When Mg3Zr4 (I4/mmm) is calculated with SOGGA11, the density of states N(E) averaged over approximately EF ± 0.4 eV is 0.785 states/eV per atom.

When the point defect Si_Ir⁰ in LaIrSiP (#129) (32-atom cell) is calculated with LDA, the density of states N(E) averaged over approximately EF ± 0.4 eV is 0.365 states/eV per atom.